Calculated properties

* NiLi2F4 (Imma): r2SCAN+U conduction-band density-of-states effective mass 14 m₀, effective density of states at the conduction band edge at 300 K 1.3e+21 cm^-3, ΔE to next CB (same spin) 0.00 eV, valence-band hole effective mass 24 m₀, mh* (DOS) 18 m₀, Nv at 300 K 2e+21 cm^-3
* Sr4PBr5 (C2/m): r2SCAN+rVV10 distance to the convex hull 19 meV/atom, cohesive energy 4.04 eV atom⁻¹, mass density 3.73 g/cm3
* TiPtSi (P-62m): r²SCAN density of states at the Fermi energy including spin-orbit interaction 0.37 per eV per atom, atomisation energy per atom including spin-orbit effects 5.83 eV atom⁻¹
* InNi4Sr (F-43m): r²SCAN L* (CIELAB colour) 81, a* coordinate in CIELAB color space 2, CIELAB b* 19, C* value in CIELAB color space 19
* La4IrSe2S (P2/m): r2SCAN+rVV10 density of states at the Fermi energy including spin-orbit interaction 0.58 per eV per atom
* GaAu2Sb (R3m): r²SCAN shear modulus of elasticity 16.3 GPa, modulus of elasticity 46.1 GPa, Poisson's coefficient ν 0.41, mass density 11.4 g/cm3, bulk modulus B 88.1 GPa, universal anisotropy index A^U 1.3
* Th3CaN4 (Pm-3m): HSE06 theoretical bandgap 0.0 eV
* Ni2CoLa8 (C2/m): r²SCAN magnetization 0.008 T, spin polarization at EF 5 %
* InZnSrBa (F-43m): r²SCAN volume-normalized absorption cross section of a small nanosphere in water (400–700 nm) 31 μm²/μm³, volume-normalized absorption cross section of a small nanosphere in water (700–1350 nm) 7.4 μm²/μm³
* Mg3Ti9O20 (P1): r2SCAN+U shifted to the HSE06 gap theoretical excess of the optical onset over the energy gap 0.11 eV, threshold energy for direct absorption of 10 per micrometer 1.11 eV, 589 nm absorption coefficient due to k-conserving transitions 4.4 per μm, ideal solar cell efficiency η (thickness L = 0.5 μm, direct absorption) 24.8 %
* TiS (Pnma): r²SCAN ε2^inter(0.5 eV) 52, ε2^inter(0.75 eV) 45, ε2^inter(1 eV) 39, ε2^inter(1.25 eV) 25, ε2^inter(1.5 eV) 20, ε2^inter(2 eV) 16
* barringerite (Fe2P): r²SCAN elastic stiffness constant C11 386 GPa, elastic stiffness constant C12 157 GPa, elastic stiffness constant C13 153 GPa, elastic stiffness constant C33 342 GPa, elastic stiffness constant C44 128 GPa